Calculated properties

TASK gives an In dangling bond (backed by two P and one O) near the interface of HfO2 on In-terminated InP(001) (1.0 Å into the InP from interface 2, the lower cation-terminated (001) face of InP against HfO2) (remark: one site in one model; one charge is only metastable; the carrier is trapped on other atoms nearby; a charge may be bound only by the small cell; the same calculation in HSE06 failed its lab check on Si and SiC) an E_t − E_v (+1/0), InP of 1.95 eV.
PBEsol predicts that the band of the antisymmetric stretch of H bonded to Mo and Si (mixed with the symmetric stretch of H bonded to Mo and Si; 2 modes per cell) at the reacting site after the step SiH4 → SiH3* + H* on adsorbate-free Mo(110) (1.1 nm² cell) (remark: such values missed their lab check in r2SCAN+rVV10; the product may have lower forms) has a harmonic freq. (intensity-weighted avg.) of 903 1/cm.
CCSD(T)//ωB97X-D3(BJ) predicts that the bimolecular oxidative-addition reaction between Ni(CO)3(g) and H2S(g) producing NiH(SH)(CO)3(g) (remark: the same calculation in ωB97M-V missed its lab check on activation energies; a large T1 diagnostic; its basis overbinds saddles with such heavy atoms, so the barrier is probably too low) has an enthalpy of the singlet transition state relative to the separated reactants at 298 K of 80.3 kJ mol⁻¹.
rev-vdW-DF2 gives the band of the Si-O stretch of OH bonded to Si (the 3rd highest in wavenumber of 3 such; one mode per cell) at the reacting site before the step O-H* + O-SiMe2(NMe2)* → (O)2SiMe2* + HNMe2 (earlier: SiMe2(NMe2)2 binds at O-H and loses NMe2 as HNMe2) on amorphous SiO2 slab bearing 4.1 OH per square nanometer of surface (1.5 nm² cell) (remark: not checked against measurements; one small patch, and a learned potential made the glass) an out-of-plane IR intensity per cell of 8.8 km/mol.
PBEsol on HSE06+D3(BJ) geometries gives an O vacancy with added H (charge +1; 1.9 Å into the amorphous HfO2 from the interface; nearest its centre are H at 0.0 Å, Hf at 2.2 Å and Hf at 2.2 Å) in a stack of 1L WSe2 covered by amorphous HfO2 (remark: atoms' shifts narrowly missed their lab check; one small model of the interface) an initial-state contribution to the defect-induced Hf 4f binding-energy shift ΔE_B, averaged over 2 atoms at a distance of 2.2 Å from the defect center of 0.43 eV, an O 1s ΔBE due to the defect (initial state, single atom, r = 2.5 Å from the defect centre) of 0.46 eV, a Hf 4f ΔBE due to the defect (initial state, single atom, r = 2.5 Å from the defect centre) of 0.04 eV, an O 1s ΔBE due to the defect (initial state, single atom, r = 2.6 Å from the defect centre) of 0.24 eV, a defect-induced initial-state O 1s binding-energy shift for one atom 2.8 Å from the defect center (lower-valued of 2 site types at that distance) of 0.11 eV and an initial-state O 1s core-level shift (CLS) in binding energy due to the defect for a single atom at 2.8 Å from its centre (higher in value of 2 inequivalent sites there) of 0.27 eV.
optB88-vdW//rev-vdW-DF2 predicts that the reaction Ru(dmbd)(CO)3* → Ru(CH3C(CH2)C(CH2)CH2)(CO)3* + H* on Al-terminated RuAl(100) precovered with 1.9 CH3CH(CH2)CH3 per nm² (1.61 nm² cell, dmbd: 2,3-dimethylbutadiene) (remark: the same calculation in rev-vdW-DF2 missed its lab check on clean surfaces' barriers; any barrier to entering the layer is left out; DFT didn't follow the whole path) has a TS energy vs. gas-phase reactant of -0.32 eV.
HSE06 gives Cd on Al's site in YAl3N4 (Cm) (an ordered alloy, on the 2a site with 4 N neighbours at a mean 1.96 Å) (remark: a further charge may be stable; not checked against measurements) a maximum stable charge state of 0.00 e and a q_min (lowest stable charge state) of -1 e.
HSE06-D3(BJ) on r²SCAN+rVV10 geometries predicts that a single boron atom on a pristine suspended single-layer 1H-WSe2 membrane (remark: barely checked against measurements; a lower site may be missing) has an atomic binding energy at the strongest binding site (free-atom reference, exothermic positive) of 3.60 eV.
HSE06 predicts that a complex of a Mn dopant on a Ga site and a Mg dopant on a Ga site in wurtzite GaN (charge -1, spin 2, about Cs symmetry, nucleus: Mn with 4 N at 1.89 to 2.02 Å, part of the defect and with the most spin) (remark: not checked against measurements) has a ⁵⁵Mn quadrupole coupling constant C_Q of 60.5 MHz and a η of 0.82.
HSE06 on r²SCAN geometries predicts that a single interstitial Ni atom in a-LaAlO3 (mean over cells' lowest sites) (remark: not checked against measurements; a learned potential made the glass) has a charge-state transition level (3+/2+) referenced to the VBM of 0.57 eV, a charge-state transition level (2+/1+) referenced to the VBM of 2.86 eV and a charge-state transition level (1+/0) referenced to the VBM of 3.67 eV.
r²SCAN with semicore states gives an O atom (bonded to 3 Ga at 1.85 to 1.96 Å) (the lower in coupling of 2 such) in amorphous indium gallium oxide with an atomic In:Ga ratio of 1:2 (defect-free, quenched sample 4) (remark: such values missed their lab check; a learned potential made the glass) a ¹⁷O quadrupole coupling C_Q (eQV_zz/h) of 5.35 MHz.
DD-r²SCAN predicts that an As dopant on a Ge site in rutile GeO2 (net spin 1 μB at charge 0 and 0 μB at charge -1) (remark: one charge is never the lowest (negative U); such values missed their lab check) has a vertical optical ionization energy, electron to the conduction band, initial charge state -1 of 2.17 eV and a vertical emission energy for radiative hole capture at charge state -1 of 2.83 eV.
HSE06 ΔSCF on r²SCAN geometries gives W on Ga's site in zinc-blende GaAs (F-43m) (charge -1, atom: W with 4 As at 2.42 to 2.43 Å, part of the defect) (remark: such values missed their lab check, which had only other elements; one k-point can split like atoms by about 0.3 eV) a W 4f XPS chemical shift vs. interstitial W (q = 0) of -0.31 eV.
HSE06 predicts that a Mo interstitial defect in rhombohedral perovskite LaAlO3 (with the pure elements as reservoirs) (remark: a lower state may be missing; a hybrid suits this metal reservoir poorly; not checked against measurements) has a defect formation enthalpy with the Fermi energy at midgap of 8.34 eV, an equilibrium charge state for a mid-gap Fermi level of 2 e, an E_form at the VBM (q = +2) of 2.86 eV, an E_form at the VBM (q = +1) of 5.96 eV, an E_form at the VBM (q = 0) of 9.74 eV and an E_form at the VBM (q = -1) of 14.45 eV.
RPBE//rev-vdW-DF2 gives the reaction Si3H8* → SiH3SiH2SiH2* + H* on Si-terminated tetragonal WSi2(112) precovered with 12.9 O per nm² (1.24 nm² cell) (remark: the surface itself rearranges; may include a further rebuilding of the surface) a reverse barrier height, E_b,rev, from products at infinite separation on the surface of 1.45 eV and a TS energy vs. gas-phase reactant of 1.75 eV.
DD-PBE0 on HSE06 geometries gives a Ti dopant on a Hf site in o-HfO2 (No. 29) (charge +1, spin 1/2, about C1 symmetry, nucleus: Hf with 7 O at 2.02 to 2.22 Å, 3.16 Å from the atom with the most spin) (remark: hardly checked against measurements for such a metal; a lower, rearranged state exists; the electron may be partly the host's own; the isotropic part lacks core polarization) an isotropic hyperfine coupling constant of ¹⁷⁷Hf of -4.81 MHz and a ¹⁷⁷Hf anisotropic hyperfine parameter b (A∥ = a + 2b) of 0.20 MHz.
r2SCAN predicts that an In atom (bonded to 6 O; 3.57 Å from the defect) at interstitial H (charge -1; as a hydroxyl; nearest metals Zn at 2.5 Å, Zn at 2.6 Å, In at 2.8 Å, Ga at 3.0 Å and In at 3.2 Å) in non-crystalline In–Ga–Zn oxide with [In]:[Ga]:[Zn] = 2:1:3 (remark: such values missed their lab check, which had only other elements; a learned potential made the glass; it may ionize in a larger cell; metals trap two of the electrons, and in HSE06 such forms are almost never as stable as charge +1; includes a lasting rearrangement of the glass) has a ¹¹⁵In quadrupolar coupling constant C_Q of -204 MHz and a quadrupole asymmetry parameter η of 0.71.
r²SCAN-D4/SMD//B3LYP-D4 predicts that the aqueous cleavage of the Si-O bond of Si(OH)3-OPO(OH)2 (a cluster model of phosphosilicate glass) by H2F3⁻ (3 further explicit waters, etchant at 1 mol/L, an alternative to the lowest path found, associative path) (remark: this method missed its lab check) has a Gibbs free energy barrier at 25 °C (largest rise from the reactants or any preceding minimum) of 42.6 kJ mol⁻¹.
PBE0-D3(BJ)//ωB97X-D3(BJ) gives the gas-phase ion-pair formation e⁻ + MnEt(CO)5 → MnEt(CO)4⁻ (rearranged) + CO⁺ + e⁻ (remark: not checked against measurements) a thermodynamic threshold (T = 0 K) of 13.44 eV.
optB88-vdW on rev-vdW-DF2 geometries predicts that an ordered monolayer of the phosphonic acid C10H6F17O3P (R-PO(OH)2 → RPO3H* + H*, R = 1H,1H,2H,2H-perfluorodecyl, H* on a surface anion) on pristine AlN(10-10) (2.59 molecules per nm², 2 per cell) (remark: not checked against measurements; protons moved, so the layer isn't quite the equation's product) has a grafting energy per molecule from the vapour onto the ungrafted surface (favourable when negative) of -7.63 eV.
transition-state theory on r²SCAN+rVV10 predicts that a single Ti atom adsorbed on clean MgO(100) (remark: this method missed its lab check on barriers) has a surface-diffusion hop rate per path, lowest-barrier direction, 25 °C of 17 s⁻¹, a surface-diffusion hop rate per path, lowest-barrier direction, 100 °C of 2300 s⁻¹, a surface-diffusion hop rate per path, lowest-barrier direction, 250 °C of 590000 s⁻¹ and a surface-diffusion hop rate per path, lowest-barrier direction, 400 °C of 1.3e+07 s⁻¹.
DD-PBE0 on HSE06 geometries gives a Ca dopant on an Al site in corundum (Al2O3) (charge 0, spin 1/2, about C1 symmetry, nucleus: Al with 6 O at 1.80 to 2.03 Å, 1.96 Å from the atom with the most spin) (remark: the isotropic part lacks core polarization) an a_iso(²⁷Al) of -15.7 MHz and an axial part b of the aluminum-27 hyperfine interaction (A∥ = A_iso + 2b) of -0.53 MHz.
r2SCAN gives one F atom captured by the N monovacancy in V2N (No. 162) (the lowest of the inequivalent N sites, F next to 6 V) a shortest fluorine-vanadium distance of 2.11 Å and a F–vacancy distance (vacancy on the nearest ideal N site) of 0.00 Å.
LC-ωPBE-D3(BJ)/SMD//B3LYP-D4 predicts that the aqueous cleavage of the Si-H bond of Si(SiH3)3-H (a cluster model of silicon) by water (2 further explicit waters, in pure water, direct path with no adduct) (remark: this method missed its lab check) has a Gibbs free energy of the reactant complex relative to the separated reactants at 25 °C of 23.4 kJ mol⁻¹, a Gibbs energy of activation Δ‡G from separated reactants (silicon–oxygen bond formation, silicon–hydrogen bond cleavage and 3 hydrogen transfers, T = 25 °C) of 163.0 kJ mol⁻¹ and a relative free energy of the product complex (PC) at 25 °C, with the sum of the isolated reactants set to zero of -16.2 kJ mol⁻¹.
HSE06 gives Cu on Ta's site in ferroelectric LiTaO3 (R3c) (with the pure elements as reservoirs) (remark: a hybrid suits this metal reservoir poorly; not checked against measurements) a defect formation enthalpy with the Fermi energy at midgap of 9.95 eV, an equilibrium charge state for a mid-gap Fermi level of -3 e, an E_form at the VBM (q = +4) of 7.73 eV, an E_form at the VBM (q = +3) of 8.44 eV, an E_form at the VBM (q = +2) of 9.46 eV and an E_form at the VBM (q = -2) of 15.86 eV.
RPBE ΔSCF on r²SCAN+rVV10 geometries predicts that a C atom (in C12H9Co2O6; bonded to O and Co, and to Pt of the surface; one of 4 alike) of reacted dicobalt hexacarbonyl tert-butylacetylene (split into C12H9Co2O6 (on Pt) and H (on Pt)) on adsorbate-free Pt(111) (coverage 0.94 per nm²) (remark: its lab check passed, but had no case like this; other products may be lower) has a C 1s core-level binding energy relative to E_F (calibrated against one experimental peak) of 285.57 eV.
r²SCAN with HSE06 band edges gives Pd on Zr's site in HfZrO4 (P-1) (an ordered alloy) (remark: a charge may not be stable; such peaks were too low in GaN) a photoluminescence peak energy for radiative recombination of a conduction-band electron with the defect in charge state -1 of 0.93 eV.
RPBE on rescaled rev-vdW-DF2 geometries gives inward diffusion of N at the Al/Ni-terminated NiAl(110) surface (the most weakly bound atom of an adsorbed layer of 10.0 N atoms/nm² (7 per cell), with the others left on the surface, from its most stable site on the surface to that up to 2.15 Å deep) (remark: not checked against measurements; the layer reconstructs the surface, and other reconstructions may be lower; metastable, as a structure with a displaced host atom lies over 1 eV lower) a ZPE-uncorrected overall barrier of 1.76 eV.
rev-vdW-DF2 gives the reaction HF* → F* + H* on Si-terminated TaSi2(10-12) precovered with 19.6 F per nm² (1.53 nm² cell) (remark: this method missed its lab check on clean surfaces' barriers; the layer has a lower arrangement that the search missed; the surface itself rearranges; counts from the reactant's rearranged layer; the top may be too high, as its layer is in a higher form than the reactant's; may include a further rebuilding of the surface; a lower path, on which other bonds change too, may exist) a TS energy vs. gas-phase reactant of 1.59 eV.
r²SCAN+rVV10//rev-vdW-DF2 gives the surface reaction SiH3Br* → SiH3* + Br* over ZrSi2(021), Si-terminated, axes c < a < b (remark: the same calculation in rev-vdW-DF2 missed its lab check) an E_a from the adsorbed reactant of 0.17 eV and a TS energy vs. gas-phase reactant of -0.36 eV.
HSE06 gives interstitial H in amorphous Sn-Zn oxide (Sn:Zn = 1:2) (mean over 9 sites with 2 Zn around the site) (remark: a learned potential made the glass; not checked against measurements; in r2SCAN it would probably ionise first at some sites) a lowest elementary-step migration energy of metal-bound H to another metal, charge -1 of 0.93 eV.
r2SCAN gives silicon dangling bond with two N neighbors and one O neighbor, near the interface between Si(001) and Si4O5N2 (1.9 Å into the amorphous Si4O5N2 from interface 1, total charge 0, reaction: Si-H + H2S → Si-SH + H2) (remark: one path at one site in one model; an end point may not be fully relaxed; the products have a lower arrangement; not checked against measurements) a reverse barrier of 1.99 eV and a reaction energy of 0.22 eV.